{"formula": "clean (0001) facet of Co", "case": "reaction [C2H5O]* + Hf(NMe2)4 → NMe2* + [C2H5O]Hf(NMe2)3 (Hf(NMe2)4 = tetrakis(dimethylamido)hafnium) at a full inhibitor layer of ethanol (bound by EtOH → C2H5O* + ½ H2; 5.4 per nm²), in-plane cell area 1.47 nm²", "xc": "r²SCAN+rVV10", "remark": "an unconfirmed saddle", "Bader charge of the reacting Co atom at the transition state [e]": 0.13, "Bader charge of the reacting O atom at the transition state [e]": -1.19, "Bader charge of the reacting Hf atom at the transition state [e]": 2.48, "Bader charge of the reacting N atom at the transition state [e]": -1.17}